Calculated properties

KHg₄As₃ (P4/mmm) / DFT (r2SCAN) / mean atomic volume 26.0 Å³ per atom
InSbSe₂ (R-3m), (10-10) slab, 7.2 Å slab / hybrid DFT (HSE06) / theoretical band-gap energy 0.81 eV
TaMoS₂Se₂ (P2/m), ultrathin sheet, layer number N = 1 / r²SCAN+D3(BJ) / average nearest-neighbour interatomic distance 2.466 Å / thickness between the outermost atoms 3.212 Å / a-axis lattice constant 3.330 Å / cell length b 5.775 Å
Mo4Co3 (Cmmm), neutral C interstitial, 28-atom cell, Co-rich / SevenNet-l3i5 (machine-learned potential) / defect formation enthalpy ΔH_f 1.03 eV
SnHgSe₂ (R3m), ultrathin sheet, number of layers: 2 / r²SCAN+D3(BJ) (remark: doubtful) / valence band maximum below the vacuum level 4.24 eV
Mg₂GePbP₄ (I-4) / hybrid DFT (HSE06) / theoretical band-gap energy 1.67 eV
BaRh₂In (P6₃/mmc) / PET-OMat-S (machine-learned potential) / ΔE_f -0.30 eV per atom
Mg5HfAg4 (P4/mmm), neutral Ag vacancy (12-fold site), 40-atom cell / DFT (r2SCAN) / electronic DOS in a window of about ±0.4 eV centered on the Fermi energy 0.443 states/eV per atom
Co₄Ag₅Cu₃ (P3m1) / PET-OMat-S (machine-learned potential) / polycrystalline shear modulus in the Voigt-Reuss-Hill approximation 35.73 GPa / Hill-averaged Young's modulus 97.82 GPa / second-order elastic constant C11 192.5 GPa / second-order elastic constant C12 116.1 GPa / second-order elastic constant C13 80.40 GPa / second-order elastic constant C33 186.0 GPa
La5RuTe4 (I4/m) / vdW-DF3-opt2 / electronic DOS in a window of about ±0.2 eV centered on the Fermi energy 0.824 states/eV per atom
CuZnBi (Cmcm) / HSE03 / electronic DOS in a window of about ±0.2 eV centered on the Fermi energy 0.260 states/eV per atom
Nb₂IrSi₂ (P4/mbm) / PET-OMat-S (machine-learned potential) / mean atomic volume 15.5 Å³ per atom